Formula & Space group & Case & Method & Result & observed \\
\hline
ZnSiO2(OH)2 & Pc & - & r2SCAN+D4 & ΔH$_f$ -1.90 eV/atom & - \\
yttrium magnesium silicide (Y$_4$MgSi$_3$) & I4/mcm & - & r²SCAN & bulk elastic modulus 76 GPa & - \\
RbB$_4$CN$_3$ & Cmcm & neutral N-site vacancy, N-rich limit & r²SCAN & defect formation enthalpy ΔH$_f$ 7.19 eV & - \\
Ca$_2$Y$_2$As$_2$SeS & I4/mmm & - & r2SCAN+rVV10 & calculated density 4.42 g/cc; energy above the convex hull of competing phases 54 meV atom⁻¹; cohesive energy (E$_{coh}$) 5.19 eV/atom & - \\
chromium molybdenum oxide (Cr$_3$Mo$_2$O$_{12}$) & Pbcn & (0 1 0) surface & r²SCAN & surface energy σ 0.89 J/m² & - \\
Hg$_2$Al$_4$GeSiAs$_8$ & Pm & - & r2SCAN+rVV10 & total (electronic + ionic) dielectric constant ε$_0$ for screening of a point charge 13.6 & - \\
LiB$_{24}$N$_{24}$ & P2/m & - & r2SCAN+D4 & bulk elastic modulus 143 GPa & - \\
CuGa$_2$O$_2$(PO$_4$) & C2/m & (1 1 0) surface & r²SCAN & surface energy σ 0.76 J/m² & - \\
Ag$_4$Mg$_8$ZnAl$_3$Te$_{16}$ & P$\bar{4}$m2 & neutral Mg-site vacancy & r²SCAN & net magnetic moment of the vacancy supercell relative to the pristine supercell 0.00 μB & - \\
B4As3S4 & P312 & - & G0W0 with spin-orbit coupling & computed bandgap 2.34 eV & - \\
sodium calcium carbide (NaCaC$_3$) & I2$_1$3 & - & r²SCAN & total magnetic moment per atom 0.00 μ_B/atom & - \\
SmNi4Si & Cmmm & (221) surface, no spin & r²SCAN & surface energy σ 1.97 J/m² & - \\
Eu3Sc4O9 & R3 & - & r²SCAN & computed direct gap E$_g$^dir 0.32 eV & - \\
tantalum gold boride (Ta$_2$AuB) & Cmcm & - & r²SCAN & calculated density 16.49 g/cc; cohesive energy (E$_{coh}$) 6.82 eV/atom; DOS at the Fermi level 0.476 per eV per atom & - \\
cesium lanthanum titanium oxide (Cs$_2$La$_2$Ti$_3$O$_{10}$) & I4/mmm & - & r²SCAN & calculated density 5.67 g/cc; energy above the convex hull of competing phases 3 meV atom⁻¹; cohesive energy (E$_{coh}$) 6.32 eV/atom & - \\
Nb$_5$WOs$_2$ intermetallic & R$\bar{3}$m & - & r²SCAN & calculated density 12.91 g/cc; energy above the convex hull of competing phases 9 meV atom⁻¹; cohesive energy (E$_{coh}$) 7.30 eV/atom; DOS at the Fermi level 0.41 per eV per atom & - \\
NaSrSbSe3 & P1 & - & r2SCAN+rVV10 & volume 28.4 A^3/atom & - \\
Be4GeN4 & P42/nmc & (104) surface & r²SCAN & surface energy σ 2.06 J/m² & - \\
Nb6O & Fddd & - & GGA-PBEsol & total magnetic moment per atom 0.00 μ_B/atom & - \\
(0001)-oriented hexagonal perovskite Ba$_5$Ta$_4$O$_{15}$ surface & - & - & r²SCAN & surface energy σ 0.69 J/m² & - \\
copper aluminum fluoride (CuAlF$_4$) & P2$_1$/c & - & HSE & total magnetic moment per atom 0.00 μ_B/atom & - \\
lithium strontium gallium nitride (LiSrGaN$_2$) & C2/m & - & r²SCAN & total magnetic moment per atom 0.00 μ_B/atom & - \\
rubidium oxide (Rb$_2$O$_2$) & Immm & - & HSE & computed direct gap E$_g$^dir 3.47 eV; computed electronic band gap E$_g$ with SOC included 3.39 eV & - \\
NaCl-type SnS & - & - & r2SCAN+rVV10 & ΔH$_f$ -0.43 eV/atom & SnS (Pnma): formation enthalpy -100 kJ/mol (298 K) \\